F diffusion along the symmetrical [1-10] tilt boundary (Σ = 3, (112) boundary plane) in face-centred cubic Rh
functional: PBEsol
remark: the same calculation in r2SCAN missed its lab check
E(substitutional F) − E(most stable F state there): 0.00 eV
energy of the F–vacancy complex on Rh sites above the most stable F configuration there: 1.02 eV
energy of interstitial F above the most favourable F configuration there: 0.41 eV

F diffusion along the coincidence interface of Rh(111) with two sheets of graphene, matched at 13:16 surface cells, rotated by 13.9°, graphene strained by -1.6% and -1.6%
functional: RPBE+D4
remark: the same calculation in r2SCAN missed its lab check; an idealized interface; its electronic state is unsure; its dispersion energy is unsure
E(substitutional F) − E(most stable F state there): 0.93 eV
energy of interstitial F above the most favourable F configuration there: 0.00 eV

F diffusion along the Σ13 (31-40)[0001] symmetric tilt grain boundary in hcp Ru
functional: r2SCAN
remark: this method missed its lab check
E(substitutional F) − E(most stable F state there): 0.00 eV
energy of the F–vacancy complex on Ru sites above the most stable F configuration there: 0.93 eV
energy of interstitial F above the most favourable F configuration there: 0.15 eV